First-principles data

Q: What does PBEsol give for neutral V_Ba (site 2 of 2) in TiHf2Ba3O9 (P-3m1, no. 164) (30 atoms per supercell) (remark: doubtful: the moment doesn't fit the electron count, so bands are partly filled on this k-mesh)?
A: The calculated largest energy gap near the Fermi level is 2.673 eV and the calculated energy gap between occupied and unoccupied states is 0.000 eV.

Task: estimate the MACE-MPA-0 (machine-learned potential) result for NiFe3AsP (Pmn2_1, no. 31).
Answer: aggregate shear-wave velocity VS 2.496 km s⁻¹ and Debye temperature from elastic wave velocities 367.1 K

Task: estimate the revPBE+D3 result for a (11-20)-oriented ordered Ga0.5Al0.5P surface (P3m1, no. 156) (slab thickness = 3.9 Å).
Answer: EA 3.66 eV

Task: estimate the PBE result for Zn_Al in AlNb2C MAX phase (1-in-8 replacement).
Answer: substitutional energy 0.66 eV

Task: estimate the PBE result for Si_Al in Al4CuTi (I4/mmm, no. 139) (1-in-16 replacement) (remark: doubtful: it includes the strain energy of another functional's geometry).
Answer: substitutional energy -0.48 eV

Q: What does HSE06 give for Nb2LiNaO6 (R3, no. 146)?
A: The calculated bandgap energy is 5.61 eV.

Q: What does PBE give for Ge_P in AlGaPSb (I2_12_12_1, no. 24) (12.5% Ge doping)?
A: The lattice parameter a is 5.843 Å, the cell parameter along the b axis is 5.842 Å, the c-axis lattice parameter is 11.90 Å, the mean dopant–neighbour distance over the 4 closest atoms is 2.483 Å and the relative variation of the volume per atom is 0.793 %.

Q: What does PBE give for a (110)-oriented CsCl-type AlIr surface (slab thickness = 8.5 Å)?
A: The DOS within ~0.2 eV of EF is 0.417 states/eV per atom.